Compound  System  Theory  Remark  Isotropic hyperfine parameter a(⁶⁹Ga) [MHz]  ⁶⁹Ga anisotropic hyperfine parameter b (A∥ = a + 2b) [MHz]
wurtzite GaN  Co substitutional on Ga (CoGa), charge 0, spin 2, about Cs symmetry, nucleus: Ga with 4 N at 1.94 to 1.95 Å, 3.18 Å from the atom with the most spin, mean of 2 alike, the higher in isotropic coupling's size of 2 such  PBEsol on HSE06 geometries  not a gapped ground state in this method; the isotropic part lacks core polarization  6.26  1.32
beta-Ga₂O₃  Fe substitutional on Ga (FeGa), charge 0, spin 5/2, on the Ga site with 6 O at a mean 2.00 Å, about Cs symmetry, nucleus: Ga with 4 O at 1.83 to 1.86 Å, 3.34 Å from the atom with the most spin, mean of 2 alike  DD-PBE0 on HSE06 geometries  the isotropic part lacks core polarization  3.86  0.72